DFT results

Task: estimate the rSCAN result for a chlorine-for-oxygen substitution (site 4 of 4) in orthorhombic HfSnSi₂O₈ [Cmm2] (1 out of 16).
Answer: M_tot per cell 0.943 μ_B and largest on-site spin moment 0.391 μ_B

Q: What does GGA-PBEsol give for a tantalum-for-niobium substitution in trigonal NbMo₂ [P-3m1] (1 out of 9)?
A: The a-axis lattice constant is 3.033 angstrom, the c is 6.184 angstrom, the average bond length at the dopant site (12 nearest neighbors) is 2.887 angstrom and the atomic volume change ΔΩ/Ω0 is 0.058 %.

Q: What does LDA give for a sheet of In2SeS [R3m] (1 layer)?
A: The directional harmonic mean hole mass ⟨1/mh*⟩⁻¹ is 3.625 m_e.

Q: What does LDA give for tetragonal K₂BrCl [P4/mmm]?
A: The average high-frequency dielectric constant is 2.538, the directionally averaged long-wavelength refractive index is 1.593 and the optical birefringence (extraordinary minus ordinary) is -0.003.

Task: estimate the r2SCAN+D3(BJ)-ATM result for W substituting for Na in Na2Au [I4/mcm] (1 in 16).
Answer: ΔE_sub 4.5 eV

Q: What does GGA-PBEsol give for a vanadium-for-molybdenum substitution in tetragonal TiMoCoAl₅ [P4/mmm] (1 out of 4)?
A: The DOS near EF (about ±0.4 eV) is 0.779 states/eV per atom.

Q: What does HSE06@PBE give for neutral antisite bismuth on the antimony sublattice in a sheet of BiSbTe₃ (20-atom supercell)?
A: The EA is 4.2 eV.

Q: What does GGA-PBEsol give for orthorhombic Si₃CGe₂(100) [Imm2] (3.6 Å thick film)?
A: The ionization potential (IP) is 5.0 eV.